When TaNbCo3Ru (P2/c) (2 + 2 superlattice) is calculated with DFT (PBEsol), the formation energy from the elements is -0.19 eV per atom.
When trigonal dititanium carbide (P-3m1, #164) is calculated with optB88-vdW (remark: doubtful: it includes the strain energy of another functional's geometry), the formation energy from the elements is -0.69 eV per atom.